Calculated properties

Compound; Symmetry; Functional; Result
Sc2IBr2; C2/m; r2SCAN + SOC; "valence spin splitting 0.00 meV; valence spin splitting coefficient α 0.00 eV Å; conduction spin splitting 0.00 meV; conduction spin splitting coefficient α 0.00 eV Å"
C14H7Cl2FN2O3; P-1; r2SCAN + SOC; "valence spin splitting 0.00 meV; valence spin splitting coefficient α 0.00 eV Å; conduction spin splitting 0.00 meV; conduction spin splitting coefficient α 0.00 eV Å"
tetragonal AgLi2SbS4; I-4; r2SCAN + SOC; "valence spin splitting 0.00 meV; conduction spin splitting 0.00 meV"
tetragonal silver bismuth molybdenum oxide AgBiMo4O14; I4; r2SCAN + SOC; "valence spin splitting 21 meV; valence spin splitting coefficient α 0.10 eV Å; conduction spin splitting 110 meV"
rhombohedral rubidium beryllium scandium chloride RbBe2ScCl8; R-3; r2SCAN + SOC; "valence spin splitting 0.00 meV; valence spin splitting coefficient α 0.00 eV Å; conduction spin splitting 0.00 meV; conduction spin splitting coefficient α 0.00 eV Å"
AgScGeS3; Pnma; r2SCAN + SOC; "valence spin splitting 0.00 meV; valence spin splitting coefficient α 0.00 eV Å; conduction spin splitting 0.00 meV; conduction spin splitting coefficient α 0.00 eV Å"
monoclinic ScBaBSe4; P2_1/m; r2SCAN + SOC; "valence spin splitting 0.00 meV; valence spin splitting coefficient α 0.00 eV Å; conduction spin splitting 0.00 meV; conduction spin splitting coefficient α 0.00 eV Å"
SrLu2O4; Cmcm; r2SCAN + SOC; "valence spin splitting 0.00 meV; valence spin splitting coefficient α 0.00 eV Å; conduction spin splitting 0.00 meV; conduction spin splitting coefficient α 0.00 eV Å"